Computed values

Crystal; Symmetry; Case; Functional; Result
Cs3U2O6(PO4); C2/c, no. 15; (111) surface, terminated by Cs0.5O (out of CsO), with Cs beneath, from the bulk band edges; r2SCAN; electron affinity 2.7 eV
CuHg2InS4; Pmn2_1, no. 31; F_S defect, Wyckoff position 2a at (0, 0.16, 0.65), chemical potentials most favourable to the defect; r2SCAN with HSE06 band edges; "formation energy with Fermi level at valence band top (charge +1) 0.24 eV; formation energy with Fermi level at valence band top (charge 0) 0.95 eV; formation energy with Fermi level at valence band top (charge -1) 1.94 eV"
ZrTe3; Cmcm, no. 63; -; r2SCAN+rVV10; "layer thickness between outermost nuclei 6.78 Å; layer spacing in the crystal 10.27 Å; shortest contact between layers 4.03 Å"
monoclinic Bi2Te2O5(TeO3)2; -; V_Bi defect, site 4e, (x, y, z) = (0.14, 0.12, 0.08), μ limit with the lowest defect E_form; r2SCAN with HSE06 band edges; formation energy with Fermi level in mid gap 1.53 eV